DFT results

compound	symmetry	case	theory	remark	A(¹³C) principal value (smallest in magnitude) [MHz]	¹³C hyperfine tensor eigenvalue with the second-largest absolute value [MHz]	¹³C hyperfine tensor eigenvalue with the largest absolute value [MHz]	core-polarization correction to the ¹³C Fermi-contact hyperfine coupling [MHz]
4H-SiC	P63mc	O on C's site next to a vacancy of Si, 4H polytype, charge +1, spin 3/2, on the hexagonal site of C and the quasi-cubic site of Si, about Cs symmetry, nucleus: C with 3 Si at 1.84 to 1.85 Å, with the most spin, mean of 3 alike	HSE	a state with opposed spins is lower; not HSE06's ground state	12.7	12.9	76.6	-24.2
carbon	Fd3̄m	hydrogen at an interstitial site complexed with the vacancy (Hᵢ–V_{C}), charge -1, spin 1, about C3v symmetry, nucleus: C with 3 C at 1.49 to 1.50 Å, with the most spin, mean of 3 alike	HSE	-	88.0	88.2	171	-31.0